r2SCAN on r2SCAN+rVV10 geometries run on amorphous SiO₂ with 4.1 OH groups/nm², Hf atom (bonded to 4 O, and to O of the surface) of intact adsorbed Hf(OiPr)4, surface coverage 0.34 nm⁻² (remark: one small patch, and a learned potential made the glass; the surface is metastable, as it has a lower form; at best metastable, as a reacted form is lower) finished: ground-state QTAIM charge of Hf = 2.56 e, Bader atomic charge q(Hf) in the core-hole final state, hole charge counted = 2.70 e, ΔN_Bader of the adsorbate (core-hole state minus ground state, overestimates charge transfer) = 0.09
r2SCAN meta-GGA run on HfZrO4 [Pc], Al on Hf's site next to W on Hf's site, an ordered alloy, in its lowest form at each charge (remark: the supercell may bias an open shell's anisotropy; not checked against measurements) finished: lowest principal value of the force dipole tensor at defect charge q = 0 (positive when it dilates the crystal) = -14.2 eV, intermediate eigenvalue of the elastic dipole tensor in charge state 0 (positive for lattice expansion) = -11.3 eV, largest eigenvalue of the defect force-dipole tensor at charge 0 (positive when the defect expands the lattice) = -1.1 eV
r2SCAN+rVV10 run on V adatom on free-standing h-BN monolayer with one 90°-rotated bond (Stone-Wales defect), adsorbed from below (remark: this method missed its lab check; the atom heals the defect) finished: height relative to the layer mid-plane (negative below) = -2.28 Å
optB88-vdW//rev-vdW-DF2 run on elementary step SiH₃Cl* → SiH₃* + Cl* on CoSi₂(111) (Si termination) with acac pre-adsorbed at 3.4 per nm², 1.49 nm² cell, acac: acetylacetonate (remark: the same calculation in rev-vdW-DF2 missed its lab check on clean surfaces' barriers; the layer has a lower arrangement that the search missed; the surface itself rearranges; the layer rearranges into a higher form than its reference, and a lower one may exist; only an estimate, as no saddle converged; the clean surface's cell may differ in width; it binds differently on the clean surface) finished: ΔE_TS relative to the clean surface (gas-phase reference for both) = -0.17 eV
r2SCAN+rVV10 run on amorphous AlOF, ligand transfer F* + HBr → Br* + HF, which hands Br to a top Al atom (originally bonded to 4 F and 2 O), 1.39 nm² cell (remark: one site of one small amorphous model; the starting site has a lower form) finished: ZPVE correction to the activation barrier from the adsorbed state = 0.01 eV, ΔZPE‡ (separated reactants → TS) = 0.07 eV, ΔZPE_ads (before reaction) = 0.06 eV, zero-point correction to ΔE_r, non-interacting reactants to non-interacting products = 0.04 eV
binary-encounter-Bethe (BEB) theory on G0W0 levels//ωB97X-D3(BJ) run on gaseous Co(allyl)(CO), name: (allyl)(carbonyl)cobalt (remark: not checked against measurements) finished: electron-impact ionisation rate coefficient for Maxwellian electrons at kT = 2 eV = 7.9e-16 m³/s, electron-impact ionisation rate coefficient for Maxwellian electrons at kT = 3 eV = 4.5e-15 m³/s, electron-impact ionisation rate coefficient for Maxwellian electrons at kT = 5 eV = 2.3e-14 m³/s, electron-impact ionisation rate coefficient for Maxwellian electrons at kT = 10 eV = 1.1e-13 m³/s
r2SCAN ΔSCF on r2SCAN+rVV10 geometries run on hydroxylated anatase TiO2(001), with 4.7 terminal OH per nm², C atom (bonded to H, O and C) of intact adsorbed MeCHO, coverage 0.78 per nm² (remark: the real surface's full reconstruction is left out; at best metastable, as a reacted form is lower; less sure, as electrons probably drifted into a level that the hole pulls down) finished: C 1s BE (vs. E_vac of the adsorbate-free surface, one-point calibration to experiment) = 293.38 eV
ωB97M-V/SMD//B3LYP-D4 with 12 explicit outer waters run on reaction [As(C₄H₃O₆)(OH)₃]⁻(aq) ⇌ [As(C₄H₂O₆)(OH)₃]²⁻(aq) + H⁺(aq), ligand, in any protonation state: L-tartrate (remark: this method missed its lab check; the method's mean absolute error on like measurements is 1.6 log units) finished: pKa (25 °C) = 2.8, standard-state reaction Gibbs free energy (25 °C) = 16.1 kJ/mol
r2SCAN+rVV10 run on initially bare MgO(100), after replacing 11.4 O per nm² by S, 1.41 nm² cell (remark: a rebuilt layer, which a real surface needn't reach; from a provisional projection; the slab may be too thin) finished: average ICOHP(S–Mg) (added S bound to 5 Mg, one or more of which sit over 0.6 Å above it) = -1.29 eV, avg. S-Mg ICOBI bond order (added S bonded to 5 Mg, ≥1 of them over 0.6 Å above it) = 0.18
r2SCAN-D4/SMD//B3LYP-D4 run on oxidation of the Si–H bond in the silicon cluster model Si(SiH₃)₃–H by HO₂⁻ in aqueous solution, microsolvated with 1 extra H2O, 1 mol·L⁻¹ etchant, oxidation in several steps (remark: this method missed its lab check; the change with temperature is unreliable; with so few waters the barrier may be far off) finished: log10 of the Eyring rate constant per bond (s⁻¹) at 80 °C and 1 M etchant = 6.7
r2SCAN meta-GGA run on amorphous Ga-Zn oxide (Ga:Zn = 1:5), O atom (neighbours Zn at 1.84 Å (which has 4 O), Zn at 1.88 Å (4 O), Zn at 1.89 Å (4 O); 3.46 Å from the defect) at an O vacancy holding one H (charge -1; as H on metal; the missing O was bonded to 4 Zn; nearest metals Zn at 1.6 Å, Zn at 1.8 Å, Zn at 2.1 Å, Zn at 2.3 Å and Zn at 3.1 Å) (remark: such values missed their lab check; a learned potential made the glass; it may ionize in a larger cell; metals trap two of the electrons, and in HSE06 such forms are almost never as stable as charge +1) finished: C_Q(¹⁷O) = 4.58 MHz, quadrupole asymmetry parameter η = 0.18
CCSD(T)//ωB97X-D3(BJ) run on pyridine-ligated SiCl₂ losing atomic Cl in the gas phase to form SiCl(py), py: pyridine (remark: not checked against measurements) finished: bond dissociation energy D_0 = 4.11 eV
LAK on r2SCAN geometries run on amorphous indium gallium zinc oxide with an atomic ratio of In:Ga:Zn = 1:1:2, Ga atom (neighbours O at 1.84, 1.84, 1.88 and 1.90 Å; nearest metal In at 3.08 Å; 6.63 Å from the defect) at an O vacancy holding one H (charge 0; as H on metal; the missing O was bonded to 2 Ga and 1 Zn; nearest metals Ga at 1.5 Å, Zn at 2.0 Å, In at 3.0 Å, Zn at 3.2 Å and Zn at 3.3 Å) (remark: a learned potential made the glass; this form is never the stable one in HSE06) finished: s-orbital spin population in the atom's PAW sphere = 0.007 electrons, p-projected spin density integrated over the atomic PAW sphere = 0.006 electrons, d spin density integrated over the atom's PAW sphere = 0.001 electrons
r2SCAN ΔSCF on r2SCAN+rVV10 geometries run on bare amorphous Al₂O₃ substrate, surface Al atom (bonded to 4 O; 2.4 Å below the adsorbate-free surface's top heavy atom) beside intact adsorbed BCl3, surface coverage 0.90 nm⁻² (remark: its lab check passed, but had no case like this; one small patch, and a learned potential made the glass; at best metastable, as a reacted form is lower; a bond of the surface opens) finished: ΔBE(Al 2p3/2) vs. the substrate peak = 0.21 eV, Al 2p3/2 core-level shift excluding final-state screening, relative to the same line of the substrate = 0.13 eV, Al 2p3/2 final-state shift vs. the substrate line = 0.08 eV
r2SCAN on r2SCAN+rVV10 geometries run on amorphous SiO_x (x = 1.75) in a supercell of composition Si₄₀O₇₀, reaction Si-O + HCl → Si-Cl + H-O of one molecule with one Si-O bond, one Si–O–Si linkage of 146° picked for low TS energy, reacting bond 1.65 Å, with 3 O and 1 Si on the attacked Si and 2 Si on the leaving O (remark: not checked against measurements; the glass is a bond-switching model) finished: relative energy ΔE of the reactant complex (free gas + empty glass = 0) = -0.22 eV
r2SCAN ΔSCF on r2SCAN+rVV10 geometries run on adsorbate-free Cu(100), C atom (bonded to O and 2 C, and to Cu of the surface; C-O 1.44 Å, C-C 1.47 to 1.51 Å, C-surface Cu 2.00 Å) of intact adsorbed hexafluoroacetylacetone (enol), surface coverage 0.99 nm⁻² (remark: not checked against measurements) finished: core-level C 1s binding-energy shift (relative to C bonded to O and 2 C in gaseous Hhfac, 1.31, 1.36 and 1.52 Å from its heavy neighbours, after adding the adsorbate-free surface's work function) = -4.33 eV, initial-state part of the C 1s shift (relative to C bonded to O and 2 C in gaseous Hhfac, 1.31, 1.36 and 1.52 Å from its heavy neighbours, after adding the adsorbate-free surface's work function) = -1.35 eV, final-state (screening) part of the C 1s shift (relative to C bonded to O and 2 C in gaseous Hhfac, 1.31, 1.36 and 1.52 Å from its heavy neighbours, after adding the adsorbate-free surface's work function) = -2.98 eV